Computed values

According to DD-RSH-CAM, C14H22Cl2Cu2N4O2 (P-1) (under 4 GPa) has a computed energy band gap of 2.39 eV.
According to HSE03, Cu2RbCsF6 (I422) (under 4 GPa) has a computed energy band gap of 0.00 eV.
According to TASK, ReMo2Se4Te2 (P3m1) has a computed energy band gap of 0.00 eV.
According to HSE06, Hg4Se3S (P-43m) has a computed energy band gap of 0.00 eV.
At the PBEsol level, Al3Pt2Co3 (R-3m) (in the Co3Pt2Ni3 lattice) shows a computed energy band gap of 0.00 eV.
According to HSE06, Sc4P2SbAsO16 (Immm) (-2.4% uniaxial strain along [010]) has a computed energy band gap of 2.66 eV.
At the HSE06 level, strontium metatantalate (SrTa2O6) (P-31m) ((10-10) plane strained biaxially by +1.2%) shows a computed energy band gap of 6.01 eV. Measurements on unstrained SrTa2O6 (phase not stated) find a band gap of 4.4 eV (powder).
At the B1WC level, CdZnGe2P2As2 (C2) shows a computed energy band gap of 1.28 eV.